Within DFT-PBEsol, tetragonal LiLa2AuO2Se2 (#115) is found to have a computed bandgap of 1.22 eV.
triclinic BaAu2SiTe3Se (#1) (uniaxial [100] strain of +1.6%) was studied in DFT-HSE06, where its computed bandgap equals 1.46 eV.
monoclinic ordered Na0.5Li0.5CaSb0.25As0.25P0.5 (#6) was studied in DFT-HSE06, where its computed bandgap equals 1.97 eV.
trigonal GeGaAsS (#156) was studied in HSE06+D3(BJ), where its computed bandgap equals 1.52 eV.